DFT (PBE) gives C1 N4 Nb4 (space group I4/m) an energy of formation of -0.88 eV per atom.

PBEsol+D3(BJ) predicts that Mg1 O4 Si1 Zn1 (space group Imma) (remark: doubtful: it includes the strain energy of another functional's geometry) has an energy of formation of -2.44 eV per atom.

PET-MAD-S 1.6 (machine-learned potential) gives TaNbAsP (space group Pc) an energy of formation of -0.87 eV per atom.

DFT (PBEsol) predicts that Br1 Cl1 Cs1 Tl1 (space group P4mm) (remark: doubtful: it includes the strain energy of another functional's geometry) has an energy of formation of -1.42 eV per atom.

r2SCAN meta-GGA gives S1 Sn4 Te3 (space group Pm-3m) an energy of formation of -0.23 eV per atom.

MACE-MPA-0+D3(BJ) (machine-learned potential) gives Br1 Cs3 I2 (space group Cmmm) an energy of formation of -1.89 eV per atom.

r2SCAN meta-GGA gives Ag1 H2 K3 N2 (space group R3m) (remark: doubtful: it includes the strain energy of another functional's geometry) an energy of formation of 0.10 eV per atom.

DFT (PBEsol) predicts that In2 P1 Sb1 (space group R-3m) (remark: doubtful: it includes the strain energy of another functional's geometry) has an energy of formation of 0.00 eV per atom.

PW91 gives O4 Ti1 W1 (space group Cm) (remark: doubtful: it includes the strain energy of another functional's geometry) an energy of formation of -2.46 eV per atom.

PET-OMat-S (machine-learned potential) gives Ca1 Ge2 Mg1 Si2 (space group R3m) an energy of formation of -0.18 eV per atom.

DFT-LDA gives Mo1 Re1 S4 (space group Cm) an energy of formation of -0.84 eV per atom.

r2SCAN meta-GGA gives alpha-gallium(III) phosphate (space group P3121) an energy of formation of -2.35 eV per atom. In the lab, GaPO4 (P3121) shows a formation enthalpy of -1413 kJ/mol (trigonal).

r2SCAN+rVV10 gives tetragonal WO3 (space group P4/ncc) an energy of formation of -2.32 eV per atom. As measured, WO3 (monoclinic, P21/c) has a formation enthalpy of -842.7 kJ/mol (298 K).

r2SCAN meta-GGA gives Co2SiGe (space group P21) an energy of formation of -0.24 eV per atom.

DFT (PBE) gives S1 Se1 Te1 Zn3 (space group P3m1) an energy of formation of -0.61 eV per atom.

DFT (PBE) predicts that Nb1 O10 Ta2 V1 (space group Pm) has an energy of formation of -2.62 eV per atom.